| Formula | Space group | Functional | Result |
|---|---|---|---|
| TlAsTeO6 | P312 | r²SCAN | principal component of the electric field gradient at the tellurium site 4.46 ×10²¹ V/m²; ηQ(Te) 0.00; principal component of the electric field gradient at the oxygen site -11.8 ×10²¹ V/m²; ηQ(O) 0.96; unsigned quadrupole coupling constant (QCC) of O 7.32 MHz; highest nuclear quadrupole resonance frequency of oxygen 1.95 MHz |
| NaTlGe2Cl6 | C2/c | r2SCAN+rVV10 | principal component of the electric field gradient at the sodium site -0.53 ×10²¹ V/m²; ηQ(Na) 0.39; unsigned quadrupole coupling constant (QCC) of Na 1.33 MHz; highest nuclear quadrupole resonance frequency of sodium 0.682 MHz; principal component of the electric field gradient at the thallium site 9.88 ×10²¹ V/m²; ηQ(Tl) 0.53 |
| Ti8CuBi2 | C2/m | r²SCAN | principal component of the electric field gradient at the copper site -6.10 ×10²¹ V/m²; ηQ(Cu) 0.78; unsigned quadrupole coupling constant (QCC) of Cu 32.4 MHz; highest nuclear quadrupole resonance frequency of copper 17.8 MHz; principal component of the electric field gradient at the bismuth site 8.37 ×10²¹ V/m²; ηQ(Bi) 0.41 |
| Sc4NiRh2Ga | R-3m | r²SCAN | principal component of the electric field gradient at the gallium site 0.27 ×10²¹ V/m²; ηQ(Ga) 0.00; unsigned quadrupole coupling constant (QCC) of Ga 1.10 MHz; highest nuclear quadrupole resonance frequency of gallium 0.552 MHz |
| Ca4Pu3ZrN8 | R-3m | r²SCAN | principal component of the electric field gradient at the zirconium site 2.89 ×10²¹ V/m²; ηQ(Zr) 0.00; unsigned quadrupole coupling constant (QCC) of Zr 12.3 MHz; highest nuclear quadrupole resonance frequency of zirconium 3.69 MHz |
| Hg3ReF6 | C2/m | r2SCAN+rVV10 | principal component of the electric field gradient at the rhenium site -26.1 ×10²¹ V/m²; ηQ(Re) 0.11; unsigned quadrupole coupling constant (QCC) of Re 1225 MHz; highest nuclear quadrupole resonance frequency of rhenium 367 MHz |
| Ba4SbP2 | I-42d | r2SCAN+rVV10 | principal component of the electric field gradient at the barium site -7.09 ×10²¹ V/m²; ηQ(Ba) 0.65; unsigned quadrupole coupling constant (QCC) of Ba 40.4 MHz; highest nuclear quadrupole resonance frequency of barium 21.6 MHz; principal component of the electric field gradient at the antimony site 1.22 ×10²¹ V/m²; ηQ(Sb) 0.00 |
| C8H16N2O8S2 | P-1 | r2SCAN+rVV10 | principal component of the electric field gradient at the nitrogen site 2.54 ×10²¹ V/m²; ηQ(N) 0.37; unsigned quadrupole coupling constant (QCC) of N 1.25 MHz; highest nuclear quadrupole resonance frequency of nitrogen 1.06 MHz; principal component of the electric field gradient at the sulfur site -23.9 ×10²¹ V/m²; ηQ(S) 0.70 |
| La8IrGa3 | P63mc | r²SCAN | principal component of the electric field gradient at the gallium site -1.51 ×10²¹ V/m²; ηQ(Ga) 0.94; unsigned quadrupole coupling constant (QCC) of Ga 6.26 MHz; highest nuclear quadrupole resonance frequency of gallium 3.56 MHz |
| Mg2InSn3 | P4/mmm | r²SCAN | principal component of the electric field gradient at the magnesium site 0.04 ×10²¹ V/m²; principal component of the electric field gradient at the indium site 3.05 ×10²¹ V/m²; ηQ(In) 0.00; unsigned quadrupole coupling constant (QCC) of In 56.9 MHz; highest nuclear quadrupole resonance frequency of indium 9.49 MHz |
| Sc3AgAl3Si2 | P-62m | r²SCAN | principal component of the electric field gradient at the aluminum site -0.56 ×10²¹ V/m²; ηQ(Al) 0.18; unsigned quadrupole coupling constant (QCC) of Al 1.98 MHz; highest nuclear quadrupole resonance frequency of aluminum 0.589 MHz; principal component of the electric field gradient at the silicon site -2.41 ×10²¹ V/m²; ηQ(Si) 0.00 |
| MgTiTa | P4/nmm | r²SCAN | principal component of the electric field gradient at the magnesium site -0.31 ×10²¹ V/m²; ηQ(Mg) 0.00; unsigned quadrupole coupling constant (QCC) of Mg 1.49 MHz; highest nuclear quadrupole resonance frequency of magnesium 0.446 MHz; principal component of the electric field gradient at the titanium site 1.24 ×10²¹ V/m²; ηQ(Ti) 0.00 |
| Ca2Pt4ZnGa3 | P-4m2 | r²SCAN | principal component of the electric field gradient at the calcium site 1.49 ×10²¹ V/m²; ηQ(Ca) 0.22; unsigned quadrupole coupling constant (QCC) of Ca 1.47 MHz; highest nuclear quadrupole resonance frequency of calcium 0.314 MHz; principal component of the electric field gradient at the zinc site -0.07 ×10²¹ V/m²; ηQ(Zn) 0.00 |
| RbSrYCl6 | P-31c | r2SCAN+rVV10 | principal component of the electric field gradient at the rubidium site 0.86 ×10²¹ V/m²; ηQ(Rb) 0.00; unsigned quadrupole coupling constant (QCC) of Rb 2.78 MHz; highest nuclear quadrupole resonance frequency of rubidium 1.39 MHz; principal component of the electric field gradient at the strontium site 2.27 ×10²¹ V/m²; ηQ(Sr) 0.00 |
| Sc5Bi3 | P63/mcm | r²SCAN | principal component of the electric field gradient at the bismuth site 17.7 ×10²¹ V/m²; ηQ(Bi) 0.36; unsigned quadrupole coupling constant (QCC) of Bi 181 MHz; highest nuclear quadrupole resonance frequency of bismuth 29.8 MHz |
| ErNbO4 | C2/c | r²SCAN | principal component of the electric field gradient at the niobium site -9.78 ×10²¹ V/m²; ηQ(Nb) 0.57; unsigned quadrupole coupling constant (QCC) of Nb 75.7 MHz; highest nuclear quadrupole resonance frequency of niobium 12.3 MHz |
| Sn3PSe2 | I4/mmm | r2SCAN+rVV10 | principal component of the electric field gradient at the phosphorus site -1.57 ×10²¹ V/m²; ηQ(P) 0.00; principal component of the electric field gradient at the selenium site -4.33 ×10²¹ V/m²; ηQ(Se) 0.00 |
| Hg2OI | C2/c | r2SCAN+rVV10 | principal component of the electric field gradient at the oxygen site -9.25 ×10²¹ V/m²; ηQ(O) 0.22; unsigned quadrupole coupling constant (QCC) of O 5.73 MHz; highest nuclear quadrupole resonance frequency of oxygen 1.70 MHz; principal component of the electric field gradient at the iodine site -14.4 ×10²¹ V/m²; ηQ(I) 0.60 |
| BaInBi4 | F-43m | r2SCAN+rVV10 | principal component of the electric field gradient at the barium site 0.00 ×10²¹ V/m²; principal component of the electric field gradient at the indium site 0.00 ×10²¹ V/m²; principal component of the electric field gradient at the bismuth site 42.5 ×10²¹ V/m²; ηQ(Bi) 0.00; unsigned quadrupole coupling constant (QCC) of Bi 433 MHz; highest nuclear quadrupole resonance frequency of bismuth 72.2 MHz |
| Nb6FeRu5 | C2/m | r²SCAN | principal component of the electric field gradient at the iron site -1.31 ×10²¹ V/m²; ηQ(Fe) 0.90 |
| KMnAsCl6 | P312 | r2SCAN+U+rVV10 | principal component of the electric field gradient at the chlorine site 11.3 ×10²¹ V/m²; ηQ(Cl) 0.73; unsigned quadrupole coupling constant (QCC) of Cl 22.4 MHz; highest nuclear quadrupole resonance frequency of chlorine 12.1 MHz |
| KLiPtBr6 | P312 | r2SCAN+rVV10 | principal component of the electric field gradient at the potassium site -1.23 ×10²¹ V/m²; ηQ(K) 0.00; unsigned quadrupole coupling constant (QCC) of K 1.79 MHz; highest nuclear quadrupole resonance frequency of potassium 0.893 MHz; principal component of the electric field gradient at the lithium site 0.025 ×10²¹ V/m²; ηQ(Li) 0.00 |
| BaSc2Ni9 | R-3m | r²SCAN | principal component of the electric field gradient at the barium site 0.65 ×10²¹ V/m²; ηQ(Ba) 0.00; unsigned quadrupole coupling constant (QCC) of Ba 3.70 MHz; highest nuclear quadrupole resonance frequency of barium 1.85 MHz; principal component of the electric field gradient at the scandium site 1.18 ×10²¹ V/m²; ηQ(Sc) 0.00 |
| Ca2Sc2Sb2O | I4/mmm | r²SCAN | principal component of the electric field gradient at the calcium site 0.46 ×10²¹ V/m²; ηQ(Ca) 0.02; unsigned quadrupole coupling constant (QCC) of Ca 0.451 MHz; highest nuclear quadrupole resonance frequency of calcium 0.097 MHz; principal component of the electric field gradient at the scandium site -3.39 ×10²¹ V/m²; ηQ(Sc) 0.74 |